Simulation summary

Task: estimate the r²SCAN+rVV10 result for C10H9CuN3O6PV (P-1).
Answer: elastic constant (C11) 34.2 GPa, elastic constant (C12) 9.9 GPa, elastic constant (C13) 7.6 GPa, elastic constant (C22) 28.9 GPa, elastic constant (C23) 14.2 GPa and elastic constant (C33) 39.3 GPa

Q: What does r²SCAN shifted to the HSE06 gap give for TlTiWO5F (Ima2)?
A: The onset of direct absorption at 1 per μm is 4.40 eV, the theoretical onset above band gap is 0.07 eV, the onset of direct absorption at 10 per μm is 4.53 eV, the direct absorption at 589 nm is 0.00 per μm and the efficiency of an ideal solar cell 0.5 μm thick by direct absorption is 0.0 %.

Q: What does r²SCAN+rVV10 give for La8As4Se3S (R-3m)?
A: The mean Bader basin volume (La) is 23.1 Å³, the mean Bader basin volume (As) is 34.6 Å³, the mean Bader basin volume (Se) is 33.5 Å³ and the mean Bader basin volume (S) is 30.8 Å³.

Q: What does r2SCAN give for CrPd6Te (P4/mmm)?
A: The states at Fermi level with spin-orbit coupling is 0.97 per eV per atom.

Q: What does r2SCAN give for La2Zn2In3 (Cmcm)?
A: The absorption of a small sphere in water (400 to 700 nm) is 15 μm²/μm³ and the absorption of a small sphere in water (700 to 1350 nm) is 3.9 μm²/μm³.

Q: What does r²SCAN+SOC give for C30H28N2O4S4 (P-1)?
A: The valence spin splitting is 0.00 meV, the valence spin splitting coefficient α is 0.00 eV Å, the conduction spin splitting is 0.00 meV and the conduction spin splitting coefficient α is 0.00 eV Å.

Task: estimate the r2SCAN result for CaLa2Pt2 (P4/mbm).
Answer: shear modulus 16.0 GPa, Young's modulus 44.4 GPa, Poisson ratio 0.39, density 8.85 g/cm³, hydrostatic bulk modulus 68.7 GPa and universal anisotropy index 1.2

Task: estimate the r2SCAN result for ScZr5Zn4 (P4/mmm).
Answer: states at the Fermi level per eV per atom of its element (Sc 3d) 0.74, states at the Fermi level per eV per atom of its element (Zr 4d) 0.58 and states at the Fermi level per eV per atom of its element (Zn 3d) 0.006